Computed values

| Compound | Symmetry | Case | Method | Remark | Result |
|---|---|---|---|---|---|
| Bi2Sb2SeTe5 | Cm | - | PBE+D3(BJ) | - | theoretical gap between filled and empty levels 0.195 eV; theoretical widest gap near the Fermi level 0.204 eV |
| GeSi8Sn3 | P31m | antimony-for-silicon substitution (next to 1 Si and 3 Sn), 4.17% Sb | DFT-r2SCAN | - | theoretical gap between filled and empty levels 0.000 eV |
| Ge4SiSn3 | Cm | neutral missing tin atom (site 2 of 3), 32-atom cell | DFT-r2SCAN | - | theoretical gap between filled and empty levels 0.000 eV |
| GeSi | P1 | magnesium-for-silicon substitution (site 3 of 6), 1 in 12 | DFT (LDA) | - | theoretical gap between filled and empty levels 0.000 eV |
| Al3AsNP | P3m1 | tellurium-for-phosphorus substitution, 1 in 4 | DFT-PBE | - | theoretical gap between filled and empty levels 0.000 eV |
| alpha-H2NNa | Fddd | neutral missing hydrogen atom, 32-atom cell | DFT-PBEsol | - | theoretical gap between filled and empty levels 0.437 eV |
| Al2SSe | P3m1 | arsenic-for-sulfur substitution (site 2 of 4), 1 in 12 | PBE0@PBE | - | theoretical gap between filled and empty levels 1.309 eV; largest spin moment on one atom 0.167 μB |
| Hf2S3Te3 | - | zirconium-for-hafnium substitution (10-fold site) in a sheet, under +1% of biaxial strain in its plane, 12.5% Zr | r2SCAN+D3(BJ)-ATM | - | theoretical gap between filled and empty levels 0.000 eV |
| β-InSe | P63/mmc | P substituting for Se, 1 in 16 | optB88-vdW | doubtful: the moment doesn't fit the electron count, so bands are partly filled on this k-mesh | theoretical gap between filled and empty levels 0.000 eV |
| Ge9Si5 | Cm | arsenic-for-silicon substitution (site 2 of 5), 1 in 15 | DFT (LDA) | doubtful | theoretical gap between filled and empty levels 0.000 eV |
| GaInP2 | P3m1 | cadmium-for-indium substitution (site 3 of 3), 1 in 9 | DFT (LDA) | - | theoretical gap between filled and empty levels 0.000 eV |
| NiRuSi2 | P21 | gold-for-nickel substitution, under -2% of biaxial strain in the (001) plane, 1 in 8 | DFT-PBEsol | - | theoretical gap between filled and empty levels 0.000 eV |